Simulation summary

At the r²SCAN+rVV10 level, La6NiOs2Br3 [C2/m] shows a V_zz(Os) of -16.3 ×10²¹ V/m² and an EFG asymmetry (Os) of 0.01.
According to r²SCAN+rVV10, IrHCl4 [#15] has a V_zz(Ir) of 5.70 ×10²¹ V/m², an EFG asymmetry (Ir) of 0.15, an absolute value of eQV_zz/h at the iridium nucleus of 112 MHz and an Ir NQR frequency ν_NQR (highest line) of 56.5 MHz.
According to DFT (r2SCAN), SrPtGe [P213] has a V_zz(Pt) of 29.9 ×10²¹ V/m² and an EFG asymmetry (Pt) of 0.00.
At the DFT (r2SCAN) level, C15 GdPt2 shows a V_zz(Pt) of -23.5 ×10²¹ V/m² and an EFG asymmetry (Pt) of 0.00.
According to DFT (r2SCAN), VPd6Ag5 [#65] has a V_zz(V) of -1.82 ×10²¹ V/m², an EFG asymmetry (V) of 0.93, an absolute value of eQV_zz/h at the vanadium nucleus of 2.29 MHz and a V NQR frequency ν_NQR (highest line) of 0.445 MHz.
According to DFT (r2SCAN), MnNi2Pt [#119] has a V_zz(Pt) of -1.34 ×10²¹ V/m² and an EFG asymmetry (Pt) of 0.00.
According to DFT (r2SCAN), Ca2Pt3Au4 [#69] has a V_zz(Au) of -19.5 ×10²¹ V/m² and an EFG asymmetry (Au) of 0.59.
At the DFT (r2SCAN) level, Hg2Nb2O7 [Fd-3m] shows a V_zz(Hg) of -24.5 ×10²¹ V/m², an EFG asymmetry (Hg) of 0.00, an absolute value of eQV_zz/h at the mercury nucleus of 229 MHz and a Hg NQR frequency ν_NQR (highest line) of 115 MHz.
According to r²SCAN+rVV10, AuSb2Xe2F12 [P-1] has a V_zz(Au) of -15.0 ×10²¹ V/m², an EFG asymmetry (Au) of 0.80, an absolute value of eQV_zz/h at the gold nucleus of 198 MHz and an Au NQR frequency ν_NQR (highest line) of 109 MHz.
At the DFT (r2SCAN) level, Pd5Pt2Au5 [#12] shows a V_zz(Pt) of -6.21 ×10²¹ V/m² and an EFG asymmetry (Pt) of 0.18.
At the DFT (r2SCAN) level, Ba2AuZn3Ga4 [#115] shows a V_zz(Au) of 5.13 ×10²¹ V/m² and an EFG asymmetry (Au) of 0.00.
At the DFT (r2SCAN) level, Ta14NbIr [#65] shows a V_zz(Ir) of -3.35 ×10²¹ V/m² and an EFG asymmetry (Ir) of 0.69.
At the DFT (r2SCAN) level, RhIr2Pt [#25] shows a V_zz(Rh) of 0.06 ×10²¹ V/m², an EFG asymmetry (Rh) of 0.48, a V_zz(Pt) of 2.06 ×10²¹ V/m² and an EFG asymmetry (Pt) of 0.06.
According to r²SCAN+rVV10, LaPtSb [#194] has a V_zz(La) of -0.46 ×10²¹ V/m², an absolute value of eQV_zz/h at the lanthanum nucleus of 2.28 MHz, a La NQR frequency ν_NQR (highest line) of 0.489 MHz, a V_zz(Pt) of 34.6 ×10²¹ V/m² and an EFG asymmetry (Pt) of 0.00.
At the DFT (r2SCAN) level, YAuSi3 [#10] shows a V_zz(Au) of -17.8 ×10²¹ V/m², an EFG asymmetry (Au) of 0.09, an absolute value of eQV_zz/h at the gold nucleus of 236 MHz and an Au NQR frequency ν_NQR (highest line) of 118 MHz.
According to r²SCAN+rVV10, La2Ir [P-3m1] has a V_zz(Ir) of -2.16 ×10²¹ V/m² and an EFG asymmetry (Ir) of 0.00.